Calculated properties

At the HISS level, interstitial O near the a-HfO2/a-InGaZn4O7 interface (at a depth of 4.3 Å in amorphous HfO2 from interface 1, bonded to 2 Hf + 1 O for q = +2 and to 3 Hf for q = -2) (remark: one site in one model; the glass itself may hold the carrier; not converged with the cell's size; the same calculation in HSE06 missed its lab check) shows a 0/-2 CTL referenced to the VBM of amorphous InGaZn4O7 of 2.55 eV.
According to HSE06 hybrid DFT, oxygen vacancy with incorporated nitrogen near the interface between amorphous Al2O3 and the amorphous InGaZn4O7 beneath it (at a depth of 5.2 Å in amorphous Al2O3 from interface 1) (remark: one site in one model; this method missed its lab check) has a +1/-1 CTL referenced to the VBM of amorphous InGaZn4O7 of 2.08 eV.